Computed values

When trigonal In3NiPt2La3 [#157] is calculated with r2SCAN+rVV10 (remark: doubtful: the average over energy may be far from the value at the Fermi level itself, and can even change the other way), the density of states N(E) averaged over approximately EF ± 0.4 eV is 0.637 states/eV per atom.